First-principles data

(107)-oriented niobium monophosphide surface (space group #109)
functional: r2SCAN
surface energy: 2.40 J/m²

copper tantalum oxide (Cu3TaO4) (space group #15), (31-1) slab
functional: r²SCAN+U+rVV10
surface energy: 0.83 J/m²

(0001)-oriented Th2CsAs2P surface (space group #164), same orientation, cut at a different position
functional: r²SCAN+rVV10
remark: may be polar
surface energy: 0.91 J/m²

Y-Th-Ru compound YThRu2 (space group #38), (001) slab
functional: r2SCAN
surface energy: 0.93 J/m²